Simulation summary

DFT-PBEsol gives a single Fe adatom on Si(111) passivated by one CH3 per top-layer Si atom (unreacted on the surface) (remark: the same calculation in r2SCAN+rVV10 missed its lab check; may include a change of the surface itself; an atom lies within the surface) a binding energy against the free atom (positive if bound) of 4.34 eV.